Compound & Symmetry & System & Method & Remark & Result \\
\hline
Mo2Ru3Ag3 & Amm2 & +3.6% shear strain between [001] and [010] & DFT-PBE & - & average DOS within approximately ±0.2 eV of the Fermi level 0.671 states/eV per atom \\
1T-titanium(IV) selenide & - & - & PBE+D3(BJ) & - & average DOS within approximately ±0.2 eV of the Fermi level 0.313 states/eV per atom; avg. Fermi velocity v$_F$ 4.182 10⁵ m/s \\
FeSi (iron monosilicide) & P2$_1$3, cubic & on the lattice of RuSi & DFT-PBE & - & average DOS within approximately ±0.2 eV of the Fermi level 0.872 states/eV per atom; spin polarisation near the Fermi level -75.10 %; highest spin moment of any atom 1.159 Bohr magnetons \\
TaSSe & P$\bar{6}$m2, hexagonal & - & PW91 & - & average DOS within approximately ±0.2 eV of the Fermi level 0.793 states/eV per atom \\
Heusler Ni$_2$ZnGe & - & - & DFT-PBEsol & - & average DOS within approximately ±0.2 eV of the Fermi level 0.472 states/eV per atom; avg. Fermi velocity v$_F$ 6.419 10⁵ m/s \\
Pt$_5$Ga$_3$ & Cmmm, orthorhombic & - & DFT-PBE & - & average DOS within approximately ±0.2 eV of the Fermi level 0.345 states/eV per atom \\
BaCaSi4 & P2/m & - & DFT-PBEsol & - & average DOS within approximately ±0.2 eV of the Fermi level 0.230 states/eV per atom \\
ordered EuSe$_{0.5}$Te$_{0.5}$ & P4/mmm, tetragonal & - & DFT-PBEsol & doubtful & average DOS within approximately ±0.2 eV of the Fermi level 0.743 states/eV per atom; spin polarisation near the Fermi level 82.21 % \\
WAs & I4$_1$md, tetragonal & on the lattice of TaAs & DFT-PBE & - & average DOS within approximately ±0.2 eV of the Fermi level 0.667 states/eV per atom; avg. Fermi velocity v$_F$ 3.952 10⁵ m/s \\
NiSe (nickel monoselenide) & P4$_2$/mmc, tetragonal & +3% uniaxial strain along [001] & r2SCAN+SOC & doubtful: the average over energy may be far from the value at the Fermi level itself, and can even change the other way & average DOS within approximately ±0.2 eV of the Fermi level 0.532 states/eV per atom \\
TiMoN & P3m1, trigonal & - & DFT (r2SCAN) & - & average DOS within approximately ±0.2 eV of the Fermi level 0.376 states/eV per atom; avg. Fermi velocity v$_F$ 5.217 10⁵ m/s \\
Hf2V2Si3Ge & Pm & +1.6% biaxial strain in the (001) plane & DFT-PBE & - & average DOS within approximately ±0.2 eV of the Fermi level 0.611 states/eV per atom; strain energy 5.781 meV per atom; mean in-plane normal stress in the tension-positive convention 3.524 GPa \\
LuIn3 & Pm-3m & on the lattice of LaIn3 & SCAN & doubtful & average DOS within approximately ±0.2 eV of the Fermi level 0.399 states/eV per atom; avg. Fermi velocity v$_F$ 8.194 10⁵ m/s \\
TiMoSe2S2 & P-6m2 & -1% biaxial strain in the (0001) plane & PBE+D3(BJ) & - & average DOS within approximately ±0.2 eV of the Fermi level 0.238 states/eV per atom; strain energy 2.524 meV per atom; mean in-plane normal stress in the tension-positive convention -1.836 GPa \\
Ca$_3$Ga & Fm$\bar{3}$m, cubic & at 6 GPa & DFT (LDA) & - & average DOS within approximately ±0.2 eV of the Fermi level 0.740 states/eV per atom; avg. Fermi velocity v$_F$ 3.406 10⁵ m/s \\
Al$_2$Sn & I4/mmm, tetragonal & - & DFT-PBE & doubtful & average DOS within approximately ±0.2 eV of the Fermi level 0.432 states/eV per atom; avg. Fermi velocity v$_F$ 12.37 10⁵ m/s \\
ordered CdSe$_{0.5}$Te$_{0.5}$ & P$\bar{6}$m2, hexagonal & - & revPBE & - & average DOS within approximately ±0.2 eV of the Fermi level 0.144 states/eV per atom \\
SrPtSb & P-6m2 & +1.5% biaxial strain in the (0001) plane, other dimensions held & DFT-PBE & - & average DOS within approximately ±0.2 eV of the Fermi level 0.515 states/eV per atom; avg. Fermi velocity v$_F$ 5.845 10⁵ m/s; strain energy 7.657 meV per atom; mean in-plane normal stress in the tension-positive convention 2.879 GPa \\
NaLiCo$_2$O$_4$ & Pmm2, orthorhombic & -2.4% uniaxial strain along [001], other dimensions held & DFT-PBE & doubtful & average DOS within approximately ±0.2 eV of the Fermi level 0.403 states/eV per atom \\
Na$_2$Sb$_2$O$_3$S$_3$ & R3, rhombohedral & - & DFT (r2SCAN) & - & average DOS within approximately ±0.2 eV of the Fermi level 0.134 states/eV per atom \\
ScTaGe$_4$ & F222, orthorhombic & - & DFT-PBEsol & - & average DOS within approximately ±0.2 eV of the Fermi level 0.354 states/eV per atom \\
Hf$_2$CN & P4/mmm, tetragonal & +3% biaxial strain in the (100) plane & DFT-PBE & - & average DOS within approximately ±0.2 eV of the Fermi level 0.238 states/eV per atom; avg. Fermi velocity v$_F$ 8.578 10⁵ m/s; mean in-plane normal stress in the tension-positive convention 15.22 GPa \\
WNbTe4 & - & 2D form, in-plane ε_xx = ε_yy = +3% & DFT-PBE & doubtful: the average over energy may be far from the value at the Fermi level itself, and can even change the other way & average DOS within approximately ±0.2 eV of the Fermi level 0.672 states/eV per atom \\
RuAg$_3$ & Cmmm, orthorhombic & - & PW91 & - & average DOS within approximately ±0.2 eV of the Fermi level 0.738 states/eV per atom; avg. Fermi velocity v$_F$ 4.733 10⁵ m/s; spin polarisation near the Fermi level -8.64 %; highest spin moment of any atom 0.757 Bohr magnetons \\
Ti$_3$AlB & Pm$\bar{3}$m, cubic & - & DFT-PBE & - & average DOS within approximately ±0.2 eV of the Fermi level 0.614 states/eV per atom \\
WMoN2 & P-3m1 & - & DFT-PBE & - & average DOS within approximately ±0.2 eV of the Fermi level 0.450 states/eV per atom; avg. Fermi velocity v$_F$ 7.234 10⁵ m/s \\
W$_2$MoTi$_3$Si$_3$ & I4mm, tetragonal & - & MS2 & - & average DOS within approximately ±0.2 eV of the Fermi level 0.795 states/eV per atom \\
ordered Si$_{0.5}$Ge$_{0.5}$ & P6$_3$/mmc, hexagonal & - & DFT-PBEsol & - & average DOS within approximately ±0.2 eV of the Fermi level 0.364 states/eV per atom; avg. Fermi velocity v$_F$ 11.19 10⁵ m/s; energy relative to the Cm phase 242.4 meV per atom \\
TiWO5 & Amm2 & +1.5% biaxial strain in the (100) plane, other dimensions held & DFT-PBE & - & average DOS within approximately ±0.2 eV of the Fermi level 0.071 states/eV per atom; strain energy 7.830 meV per atom; mean in-plane normal stress in the tension-positive convention 6.478 GPa \\
HfNbRu$_2$Mo$_4$ & P4/mmm, tetragonal & - & DFT-PBEsol & - & average DOS within approximately ±0.2 eV of the Fermi level 1.056 states/eV per atom \\
AuCdSn2 & P-3m1 & - & vdW-DF-cx & - & average DOS within approximately ±0.2 eV of the Fermi level 0.347 states/eV per atom; avg. Fermi velocity v$_F$ 8.711 10⁵ m/s \\
TaWMoP$_3$ & P3m1, trigonal & - & DFT-PBEsol & doubtful: the k-mesh, or the interpolation on it, may be too coarse & average DOS within approximately ±0.2 eV of the Fermi level 0.437 states/eV per atom \\